Computed values

With PET-OMat-S (machine-learned potential), we obtain for a neutral titanium-on-molybdenum antisite defect in Ti<sub>2</sub>MoAu (P4/mmm) (32-atom simulation cell, with respect to the elemental phases) a formation energy E<sub>f</sub> of 0.42 eV.
Calculations on a neutral Ga vacancy in ZrCuGa (Imm2) (24-atom cell, from the pure elements) with SOGGA (remark: doubtful: it includes the strain energy of another functional's geometry) yield a formation energy E<sub>f</sub> of 3.38 eV.
Calculations on a neutral B-on-N antisite in CaB2N4H16 (C2/m) (69-atom cell, from the pure elements) with HSE06+D3(BJ) (remark: doubtful: it includes the strain energy of another functional's geometry) yield a formation energy E<sub>f</sub> of 0.32 eV.
With hybrid DFT (HSE06), we obtain for a neutral phosphorus vacancy in ZrFe<sub>4</sub>P<sub>2</sub> (P4<sub>2</sub>/mnm) (28-atom simulation cell, with respect to the elemental phases) (remark: doubtful: it includes the strain energy of another functional's geometry) a formation energy E<sub>f</sub> of 2.75 eV.
With DFT (LDA), we obtain for a neutral lead vacancy (site 2 of 2) in Pb<sub>6</sub>S<sub>2</sub>SeTe<sub>3</sub> (C2/m) (36-atom simulation cell, with respect to the elemental phases) (remark: doubtful: it includes the strain energy of another functional's geometry) a formation energy E<sub>f</sub> of 2.02 eV.
Calculations on a neutral N vacancy in CrTi3C3N (Cm) (32-atom cell, from the pure elements) with MACE-MPA-0 (machine-learned potential) (remark: doubtful) yield a formation energy E<sub>f</sub> of 1.35 eV.
Calculations on a neutral S vacancy (next to 2 Mo and 1 V) in VMo2TaS8 (Pmm2) (24-atom cell, from the pure elements) with BEEF-vdW (remark: doubtful: it includes the strain energy of another functional's geometry) yield a formation energy E<sub>f</sub> of 2.56 eV.
Calculations on a neutral nitrogen interstitial defect in cotunnite-type calcium difluoride (Ca-rich limit, 48-atom supercell) with DFT (r2SCAN) yield a formation energy E<sub>f</sub> of 6.67 eV.
Calculations on a neutral germanium vacancy (site 12 of 14) in ordered Ge<sub>0.875</sub>Si<sub>0.125</sub> (Pm) (Ge-rich limit, 64-atom supercell) with TPSS (remark: doubtful: it includes the strain energy of another functional's geometry) yield a formation energy E<sub>f</sub> of 1.48 eV.
With DFT (r2SCAN), we obtain for a neutral Ni vacancy in ScNi4Cu (F-43m) (24-atom cell, from the pure elements) (remark: doubtful: the cells may be in different spin or electronic states, so their differences needn't come from the stated change) a formation energy E<sub>f</sub> of 1.31 eV.
With hybrid DFT (HSE06), we obtain for a neutral silicon vacancy (site 2 of 5) in SnSi<sub>11</sub> (P31m) (Sn-rich limit, 36-atom supercell) (remark: doubtful: it includes the strain energy of another functional's geometry) a formation energy E<sub>f</sub> of 3.60 eV.
With hybrid DFT (HSE06), we obtain for a neutral ruthenium vacancy (next to 9 Al, 4 Ni and 1 Ru) in Ru<sub>3</sub>NiAl<sub>6</sub> (Amm2) (30-atom simulation cell, with respect to the elemental phases) (remark: doubtful: it includes the strain energy of another functional's geometry) a formation energy E<sub>f</sub> of 1.95 eV.
With r2SCAN+D3(BJ), we obtain for a neutral tellurium vacancy (next to 3 Ga) in Ga<sub>2</sub>AlTe<sub>3</sub> (C2/m) (36-atom simulation cell, with respect to the elemental phases) a formation energy E<sub>f</sub> of 2.77 eV.
With PBEsol+D3, we obtain for a neutral gallium vacancy in ordered In<sub>0.75</sub>Ga<sub>0.25</sub>Se (R3m) (32-atom simulation cell, with respect to the elemental phases) (remark: doubtful: it includes the strain energy of another functional's geometry) a formation energy E<sub>f</sub> of 2.48 eV.
Calculations on a neutral oxygen vacancy (next to 1 Ta and 1 Ti) in Sr<sub>4</sub>TaTi<sub>3</sub>O<sub>12</sub> (Im-3m) (40-atom simulation cell, with respect to the elemental phases) with BEEF-vdW (remark: doubtful: it includes the strain energy of another functional's geometry) yield a formation energy E<sub>f</sub> of 6.20 eV.
Calculations on a neutral molybdenum-on-vanadium antisite defect (site 1 of 2) in V<sub>2</sub>WMoS<sub>8</sub> (P3m1) (36-atom simulation cell, with respect to the elemental phases) with PET-OMat-S (machine-learned potential) (remark: doubtful: it includes the strain energy of another functional's geometry) yield a formation energy E<sub>f</sub> of 0.03 eV.
With rVV10, we obtain for the neutral tellurium self-interstitial in Hf<sub>3</sub>Sn<sub>2</sub>Se<sub>5</sub>Te<sub>5</sub> (P1) (30-atom simulation cell, with respect to the elemental phases) a formation energy E<sub>f</sub> of 0.83 eV.
Calculations on a neutral Sc vacancy (site 2 of 2) in Sc2SeS (R3m) (52-atom cell, from the pure elements) with AM05 (remark: doubtful: it includes the strain energy of another functional's geometry) yield a formation energy E<sub>f</sub> of 2.14 eV.
With PET-OMAD-S (machine-learned potential), we obtain for a neutral strontium-on-platinum antisite defect (4-fold site) in Sr<sub>2</sub>Pt<sub>3</sub>AuAs<sub>4</sub> (P-4m2) (40-atom simulation cell, with respect to the elemental phases) a formation energy E<sub>f</sub> of -0.11 eV.
Calculations on a neutral hydrogen vacancy in a sheet of YHBrI (36-atom simulation cell, with respect to the elemental phases) with DFT-PBEsol yield a formation energy E<sub>f</sub> of 1.14 eV.
Calculations on a neutral nitrogen vacancy (site 5 of 8) in ordered In<sub>0.125</sub>Al<sub>0.875</sub>N (Pm) (32-atom simulation cell, with respect to the elemental phases) with r2SCAN+D3(BJ) yield a formation energy E<sub>f</sub> of 6.32 eV.
With DFT (r2SCAN), we obtain for a neutral Ag vacancy (site 3 of 3) in Ca4Ag3Bi8 (P-4m2) (30-atom cell, from the pure elements) (remark: doubtful: it includes the strain energy of another functional's geometry) a formation energy E<sub>f</sub> of 0.07 eV.
Calculations on a neutral tin-on-sulfur antisite defect (site 3 of 3) in Zr<sub>2</sub>Sn<sub>2</sub>S<sub>3</sub>Se<sub>5</sub> (P3m1) (36-atom simulation cell, with respect to the elemental phases) with SevenNet-l3i5 (machine-learned potential) (remark: doubtful: it includes the strain energy of another functional's geometry) yield a formation energy E<sub>f</sub> of 2.84 eV.
Calculations on a neutral magnesium vacancy (site 1 of 2) in ordered Mg<sub>0.5</sub>Zn<sub>0.5</sub>O (Pmc2<sub>1</sub>) (32-atom simulation cell, with respect to the elemental phases) with MACE-MPA-0 (machine-learned potential) yield a formation energy E<sub>f</sub> of 6.93 eV.
Calculations on a neutral barium vacancy (12-fold site) in Ba<sub>2</sub>SrMg (P4mm) (32-atom simulation cell, with respect to the elemental phases) with rVV10 (remark: doubtful: it includes the strain energy of another functional's geometry) yield a formation energy E<sub>f</sub> of 0.99 eV.
Calculations on a neutral yttrium-on-aluminum antisite defect in YPd<sub>2</sub>Al (P6<sub>3</sub>/mmc) (32-atom simulation cell, with respect to the elemental phases) with AM05 (remark: doubtful: it includes the strain energy of another functional's geometry) yield a formation energy E<sub>f</sub> of 0.77 eV.
Calculations on a neutral nitrogen interstitial defect in TaNb<sub>2</sub>Ir (P4<sub>2</sub>/mmc) (32-atom simulation cell, with respect to the elemental phases) with GAM (remark: doubtful: it includes the strain energy of another functional's geometry) yield a formation energy E<sub>f</sub> of 1.73 eV.
With DFT-PBEsol, we obtain for a neutral yttrium-on-silver antisite defect in YAgAl (P-6m2) (36-atom simulation cell, with respect to the elemental phases) a formation energy E<sub>f</sub> of 1.50 eV.
Calculations on a neutral Ag-on-Zn antisite in LaAg3Zn2 (P6/mmm) (36-atom cell, from the pure elements) with optPBE-vdW (remark: doubtful: it includes the strain energy of another functional's geometry) yield a formation energy E<sub>f</sub> of 0.40 eV.
With DFT (r2SCAN), we obtain for a neutral tellurium-on-cadmium antisite defect in CdZn<sub>3</sub>S<sub>2</sub>Te<sub>2</sub> (Pm) (32-atom simulation cell, with respect to the elemental phases) a formation energy E<sub>f</sub> of 2.66 eV.
Calculations on a neutral calcium vacancy (site 1 of 3) in Ca<sub>5</sub>CoO<sub>6</sub> (C2/m) (36-atom simulation cell, with respect to the elemental phases) with r2SCAN+rVV10 (remark: doubtful: it includes the strain energy of another functional's geometry) yield a formation energy E<sub>f</sub> of 5.76 eV.
Calculations on a neutral oxygen vacancy in Sr<sub>2</sub>Sb<sub>2</sub>O<sub>2</sub>S<sub>3</sub> (C2/m) (27-atom simulation cell, with respect to the elemental phases) with SevenNet-0 (machine-learned potential) yield a formation energy E<sub>f</sub> of 3.49 eV.